Simulation summary

Fr2Pd3Te4 (Fmmm) by r2SCAN+rVV10 → mean Bader charge (Fr) 0.77 e, mean Bader charge (Pd) -0.20 e, mean Bader charge (Te) -0.24 e
TiTa3Mn8 (P3m1, #156) by r2SCAN meta-GGA → mean Bader charge (Ti) 1.29 e, mean Bader charge (Ta) 0.54 e, mean Bader charge (Mn) -0.36 e
ScZrPd2Sn2 (R3m, #160) by r2SCAN meta-GGA → mean Bader charge (Sc) 1.63 e, mean Bader charge (Zr) 1.68 e, mean Bader charge (Pd) -1.42 e, mean Bader charge (Sn) -0.24 e
VCr3Ga2C2 (P3m1, #156) by r2SCAN meta-GGA → mean Bader charge (V) 1.21 e, mean Bader charge (Cr) 0.96 e, mean Bader charge (Ga) -0.45 e, mean Bader charge (C) -1.60 e
ScMgPdAl (F-43m) by r2SCAN meta-GGA → mean Bader charge (Sc) 1.39 e, mean Bader charge (Mg) 1.48 e, mean Bader charge (Pd) -2.57 e, mean Bader charge (Al) -0.30 e
Yb2Au2Pb (P4/mbm, #127) by r2SCAN meta-GGA → mean Bader charge (Yb) 1.44 e, mean Bader charge (Au) -1.22 e, mean Bader charge (Pb) -0.45 e
Sr2InRhO6 (P21/c) by r2SCAN meta-GGA → mean Bader charge (Sr) 1.63 e, mean Bader charge (In) 1.98 e, mean Bader charge (Rh) 1.85 e, mean Bader charge (O) -1.18 e
Mg6Co16Si7 (Fm-3m, #225) by r2SCAN meta-GGA → mean Bader charge (Mg) 1.59 e, mean Bader charge (Co) -0.54 e, mean Bader charge (Si) -0.12 e
NaV5S8 (Cm, #8) by r2SCAN meta-GGA → mean Bader charge (Na) 0.90 e, mean Bader charge (V) 1.50 e, mean Bader charge (S) -1.05 e
ScZrCu10 (Pmmm, #47) by r2SCAN meta-GGA → mean Bader charge (Sc) 1.65 e, mean Bader charge (Zr) 1.66 e, mean Bader charge (Cu) -0.33 e
LaYAu2 (Amm2, #38) by r2SCAN meta-GGA → mean Bader charge (La) 1.50 e, mean Bader charge (Y) 1.73 e, mean Bader charge (Au) -1.62 e
SrAgGa2Al (I-4m2, #119) by r2SCAN meta-GGA → mean Bader charge (Sr) 1.36 e, mean Bader charge (Ag) -0.60 e, mean Bader charge (Ga) -0.86 e, mean Bader charge (Al) 0.96 e
Sc2HfNi (Cmcm, #63) by r2SCAN meta-GGA → mean Bader charge (Sc) 1.30 e, mean Bader charge (Hf) -0.32 e, mean Bader charge (Ni) -2.28 e
Zr3InCN (P-3m1, #164) by r2SCAN meta-GGA → mean Bader charge (Zr) 1.69 e, mean Bader charge (In) -0.97 e, mean Bader charge (C) -2.13 e, mean Bader charge (N) -1.98 e
LaIrGa (P-62m) by r2SCAN meta-GGA → mean Bader charge (La) 1.43 e, mean Bader charge (Ir) -1.56 e, mean Bader charge (Ga) 0.12 e
Sr3Ni7B2 (R-3m, #166) by r2SCAN meta-GGA → mean Bader charge (Sr) 1.21 e, mean Bader charge (Ni) -0.42 e, mean Bader charge (B) -0.35 e